Simulation summary

When a surface Si atom (bonded to Si and 4 Ti, and to Si of the adsorbate; level with the adsorbate-free surface's top heavy atom; one of 2 alike) beside reacted SiH2Cl2 (split into SiH2 (on Si and Ti) and 2 × Cl (on Ti)) on clean C54-TiSi2(001) (surface concentration Γ = 0.64 nm⁻²) is calculated with r²SCAN on r²SCAN+rVV10 geometries (remark: the thin slab distorts; the surface is metastable, as it has a lower form; other products may be lower), the ground-state partial charge on Si from Bader analysis is -0.36 e and the Bader charge on Si in the core-hole state, including the charge of the hole is -1.17 e.
We ran r²SCAN+rVV10 on single Mo atom on freestanding GaSe monolayer with one Se vacancy in the top Se layer (adsorbed from above) and found that its Mo Bader charge is 0.43 e, its Hirshfeld-partitioned spin magnetization on Mo is 3.39 Bohr magnetons, its total magnetization is 4 Bohr magnetons, its shortest Mo–Ga interatomic distance is 2.54 angstrom and its shortest Mo–Se interatomic distance is 2.85 angstrom.
When gaseous SnF4(CO) (name: carbonyltetrafluorotin) is calculated with binary-encounter-Bethe (BEB) theory on Hartree-Fock orbitals with an ωB97M-V threshold (remark: not checked against measurements; its ionization threshold is unsure), the Maxwellian EII rate coefficient at kT_e = 2 eV is 1.1e-17 m³/s, the Maxwellian EII rate coefficient at kT_e = 3 eV is 2.4e-16 m³/s, the Maxwellian EII rate coefficient at kT_e = 5 eV is 3.4e-15 m³/s and the Maxwellian EII rate coefficient at kT_e = 10 eV is 3.2e-14 m³/s.
When the third transition state in the aqueous cleavage of the Ge-O bond of Ge(OH)2F-OGe(OH)3 (a cluster model of GeO2) by water (3 further explicit waters, in pure water, associative path; at this point: H transfer) is calculated with B3LYP-D4/C-PCM, the r(Ge–O_leaving) is 1.935 angstrom and the modulus of the imaginary frequency ωi is 504 cm⁻¹.
We ran r2SCAN on polar orthorhombic (Pca21) HfO2 with B on 6.25% of the cation sites and compensating vacancies on 1.56% of the O sites (σ = 0, single SQS configuration, Hf30B2O63) (remark: not checked against measurements) and found that its B_VRH is 197 GPa and its GH is 98 GPa.
We ran r²SCAN+rVV10 on a surface Mo atom (bonded to O and 10 Mo, and to F of the adsorbate; 1.2 Å below the adsorbate-free surface's top heavy atom; one of 2 alike) beside reacted HF (split into F (on Mo) and H (on Mo)) on Mo(110)-(2×1)-O (θ = 1/2, 3-fold hollow sites) (surface concentration Γ = 0.89 nm⁻²) (remark: other products may be lower) and found that its d_Mo-O is 2.01 angstrom, its lower end of the Mo–Mo bond-length range is 2.59 angstrom, its maximum bond distance r_max(Mo–Mo) is 3.20 angstrom and its surface–adsorbate Mo–F bond length is 2.20 angstrom.
We ran RPBE + defect scattering theory on substitutional W on the Al site (W_Al) in Al3Zr (space group I4/mmm) (Al 4c site, D0_23 structure) (remark: not checked against measurements) and found that its Δρ0,avg/c in the dilute limit is 39.6 μΩ cm per at.%.
When 3C-SiC (F-43m) with In on 6.25% of the C sites (3.0×10²¹ cm⁻³) (periodic array of neutral dopants, at the undoped r2SCAN lattice, no spin-orbit coupling) is calculated with r2SCAN (remark: not checked against measurements; the valence band edge is ill-defined), the energy of the lowest VBM-derived level in the doped crystal relative to the undoped VBM is -0.560 eV, the spectral weight of the lowest sublevel of the split valence band edge is 67 %, the energy shift upon doping of the second-lowest component of the split valence band maximum is 1.904 eV and the share of the valence-band-edge spectral weight in the second-lowest split level is 24 %.
When the etch step (*Si)Si(OH)3 + HF(g) → *SiH + SiF(OH)3(g) (HF breaking the last Si-Si back bond) on Si(111) with a monolayer of H (one on each outermost Si atom) (1.15 nm² supercell) is calculated with r²SCAN+rVV10 (remark: this method missed its lab check on barriers), the Ea (from the adsorbed state) is 1.55 eV, the TS energy relative to isolated reactants is 0.97 eV and the reverse barrier height measured from the adsorbed product state is 2.53 eV.
We ran r2SCAN on LiNbO3 (space group R3c) (LiNbO3-type phase, under pure shear stress on (0001) along [2-1-10]) and found that its volume strain εV under 14.8% applied shear strain is 3.6 %, its volume strain εV under 15.8% applied shear strain is 4.2 % and its volume strain εV under 17.5% applied shear strain is 5.5 %.
When Si at the coincidence interface of Ru(0001) with Si-terminated 3C-SiC(111) (solute on an Ru site, 1.2 Å from the interface, 0.76 nm²/solute, 4:3 matched surface cells, rotated 30°, SiC strained by 1.4%/1.4%) is calculated with r2SCAN (remark: not checked against measurements; an idealized interface, with no sites tried inside the SiC), the dopant or impurity segregation energy, bulk Ru substitutional site as zero (negative if trapped) is -0.37 eV.
We ran r2SCAN on As on Al's site in wurtzite AlN (space group P63mc) (in its lowest form at each charge) (remark: not checked against measurements) and found that its (0/2−) thermodynamic transition level above the valence band edge is 3.98 eV, its pressure coefficient of the energy separation from the VBM up to the (0/-2) level is 21 meV/GPa and its pressure dependence of the (0/-2) level depth below EC, d(EC − ET)/dP is 21 meV/GPa.
We ran scalar-relativistic r²SCAN on a two-atom system of uncharged Li and Al in free space (lowest-lying state found, unrestricted orbitals) and found that its ⟨S²⟩(R = 0.25 Å) is 2.02, its ⟨S²⟩(R = 0.3 Å) is 2.05, its ⟨S²⟩(R = 0.35 Å) is 2.14, its ⟨S²⟩(R = 0.4 Å) is 2.10, its ⟨S²⟩(R = 0.45 Å) is 2.08 and its ⟨S²⟩(R = 0.5 Å) is 2.08.
When V_O defect in the interface region of Si4O5N2 on Si(001) (4.7 Å into the amorphous Si4O5N2 from interface 1, total charge 0, reaction: among the atoms of Si-Si + H2O, a step that breaks O-H and forms Si-H) is calculated with HISS (remark: one path at one site in one model; may include a change elsewhere in the stack; not checked against measurements), the initial-state energy on the reaction path, measured from the bare neutral site and isolated H2O is 0.10 eV and the formation energy of the final state from the neutral site and gas-phase H2O is -3.62 eV.
We ran transition-state theory on r²SCAN+rVV10 on the reaction HfCp2Me2 → Hf(C5H5)2Me* + Me* (HfCp2Me2 = bis(cyclopentadienyl)dimethylhafnium) at a full inhibitor layer of (dimethylamino)trimethylsilane (bound by SiMe3(NMe2) → SiC5H14N* + ½ H2; 2.0 per nm²), less one molecule per cell, on pristine W(110) (1.48 nm² supercell, gas pressure 10 Pa) (remark: not checked against measurements; with estimated vibrations) and found that its log10 of the one-way (forward) rate per site in s⁻¹ at 250 °C, with no reverse reaction is 4.1.
When wurtzite Al0.83Sc0.17N with Gd on 8.33% of the cation sites (stress-free, one quasi-random Al36Sc8Gd4N48 cell, single domain) is calculated with HSE06 (remark: not checked against measurements), the piezoelectric stress coefficient e33 is 2.10 C/m², the piezoelectric stress coefficient e31 is -0.70 C/m², the piezoelectric stress coefficient e15 is -0.31 C/m² and the piezoelectric stress constant e31,f of a clamped thin film is -1.74 C/m².
We ran r²SCAN+rVV10 on a top Hf atom (originally bonded to 4 O and 3 Cl) carrying 1 py (py = pyridine) on chlorinated m-HfO2(-111), Cl areal density 9.2 × 10¹⁴ cm⁻² (surface unit cell of 1.31 nm²) (remark: includes the strain of a crowded layer) and found that its Bader net atomic charge (NAC) of Hf is 2.51 e, its overall QTAIM (Bader) charge of the ligands is 0.12 e, its distance the Hf atom is displaced outwards is 3.78 angstrom, its shortest bond length between the Hf atom and the surface is 2.45 angstrom and its number of remaining Hf–surface bonds is 3.
We ran ωB97M(2)//PBE0-D3(BJ) on the gas-phase reaction vtms → Si(CH2)(CH3)2 + C2H4 (vtms: vinyltrimethylsilane, SiC5H12) (remark: the same calculation in ωB97M-V missed its lab check on main-group barriers) and found that its transition-state enthalpy relative to reactants at 298 K, one step is 361.3 kJ/mol.
When H diffusing interstitially in ScAl (space group Pm-3m) is calculated with r²SCAN+rVV10 on rescaled r²SCAN geometries (remark: not checked against measurements), the 3D migration energy barrier Em without zero-point correction is 0.28 eV and the ZPE-corrected 3D migration barrier (ZPE from r2SCAN) is 0.31 eV.
We ran r²SCAN+rVV10 on a 5-layer stack of WSe2 in AbA BcB CbC AcA CaC stacking (stacking written from the bottom layer up, anion sites capitalized) (remark: not checked against measurements) and found that its energy of the conduction band bottom at 0.53 of the Γ-to-K line with the top-side vacuum level set to zero is -3.806 eV, its contribution of layer 1 from the bottom to the conduction band minimum is 6 %, its contribution of layer 2 from the bottom to the conduction band minimum is 17 %, its contribution of layer 3 from the bottom to the conduction band minimum is 27 %, its contribution of layer 4 from the bottom to the conduction band minimum is 33 % and its contribution of layer 5 from the bottom to the conduction band minimum is 16 %.
When a substrate-free film of 4 cation layers cut parallel to (0001) from a wurtzite-type GaN crystal (P63mc) (2×2 slab, positive and negative faces covered with OH⁻ and H⁺, respectively, at 3 per 35 Å² each) is calculated with r²SCAN+rVV10 (remark: not checked against measurements; sensitive to the arrangement of H), the vacuum level (VL) offset of the +P face with respect to the −P face is 0.69 eV.
We ran ωB97M-V/SMD//B3LYP-D4 on GeH2(SiH3)-SiH3 dissolved in water (starting species, no attack yet on the dash-marked bond) and found that its Wiberg index of the scissile Ge–Si bond to the leaving group is 1, its IAO charge on the central Ge atom is 0.05 e, its partial charge on the leaving silicon from intrinsic atomic orbital analysis is 0.44 e, its ε_HOMO is -9.633 eV and its LUMO energy level (E_LUMO, potentially a diffuse state) is 1.108 eV.
We ran scalar-relativistic r²SCAN on a two-atom system of uncharged V and I in free space (minimum-energy electronic state among those found) and found that its highest occupied orbital eigenvalue εH at 1.3 Å is -4.35 eV, its highest occupied orbital eigenvalue εH at 1.4 Å is -4.15 eV, its highest occupied orbital eigenvalue εH at 1.5 Å is -3.83 eV, its highest occupied orbital eigenvalue εH at 1.6 Å is -3.62 eV, its highest occupied orbital eigenvalue εH at 1.8 Å is -3.61 eV and its highest occupied orbital eigenvalue εH at 2 Å is -3.83 eV.
When substitutional Al on the Zr site (Al_Zr) in baddeleyite (ZrO2) (q = -1, defect density 1×10²⁰ cm⁻³, without phonon-carrier scattering, orientational average) is calculated with HSE06 (partly with r²SCAN force constants) + T-matrix and Boltzmann transport (remark: the same calculation in r2SCAN missed its lab check on dopants that give free carriers; the defect's scattering is probably a little low; the host's anharmonic force constants fit less well than usual), the kL (T = 200 K) is 14.6 W/m-K, the kL (T = 400 K) is 7.46 W/m-K and the kL (T = 600 K) is 5.29 W/m-K.